First-principles data

Si-site Mo at the symmetric tilt grain boundary with (112) boundary plane and [1-10] tilt axis in C11b WSi2, A = 0.82 nm² per solute by RPBE (remark: not checked against measurements; the solute relaxes over 1 Å off that site) → segregation energy from a substitutional site in bulk WSi2 (negative if bound) (most stable site) -2.65 eV
Ti replacing W at the coincidence heterointerface of the tetragonal polymorph of WSi2, (110) face, and the N-terminated (111) face of TiN, substitutional at the most loosely packed W site, 0.71 nm² per solute, 4:9 supercell matching, rotation 0.2°, in-plane strain in TiN of 1.2% and 0.4% by r²SCAN (remark: not checked against measurements; an idealized interface, with no sites tried inside the TiN) → segregation energy from a substitutional site in bulk WSi2 (negative if bound) 0.47 eV
tetragonal WSi2(110) ∥ 3C-SiC(111) (Si-terminated) coincidence interface with Ti on an Si site, substitutional at the most loosely packed Si site, 0.71 nm² per solute, 4:9 supercell matching, rotation 0.2°, in-plane strain in SiC of -1.7% and -2.5% by r²SCAN (remark: not checked against measurements; an idealized interface, with no sites tried inside the SiC) → segregation energy from a substitutional site in bulk WSi2 (negative if bound) -0.86 eV